Calculated properties

CeFe2Zn3 [P6/mmm]
functional: PET-OMat-S (machine-learned potential)
mean atomic volume: 16.1 Å3/atom

Mo2CrMn [Fm-3m]
functional: r2SCAN meta-GGA
mean atomic volume: 13.3 Å3/atom

CdSnO3 [R-3c], +1% biaxial strain in the (0001) plane
functional: SevenNet-0+D3(BJ) (machine-learned potential)
mean atomic volume: 12.7 Å3/atom

SrAlO3 [Pm-3m]
functional: BEEF-vdW
mean atomic volume: 11.4 Å3/atom

ordered InSb0.5As0.5 [P-4m2], -1% uniaxial strain along [110]
functional: r2SCAN meta-GGA
mean atomic volume: 31.8 Å3/atom

HfNb2Sn [P2_1/m]
functional: DFT (PBEsol)
mean atomic volume: 19.6 Å3/atom

Ag5Cu3 [Amm2], -1.6% uniaxial strain along [010]
functional: r2SCAN meta-GGA
mean atomic volume: 15.1 Å3/atom

Ag4CuIn3 [P3m1], +1.6% biaxial strain in the (11-20) plane
functional: DFT (PBEsol)
mean atomic volume: 18.6 Å3/atom

MnGaGe [P4/nmm], spins alternating (001) planes
functional: r2SCAN meta-GGA
mean atomic volume: 15.7 Å3/atom

BaAgPO4 [P-42_1m]
functional: SevenNet-0 (machine-learned potential)
mean atomic volume: 19.8 Å3/atom

A15 Cr3Ru [Pm-3n]
functional: MACE-MPA-0 (machine-learned potential)
mean atomic volume: 12.2 Å3/atom

ZrRhPdCu [Pmmm]
functional: DFT (PBEsol)
mean atomic volume: 14.8 Å3/atom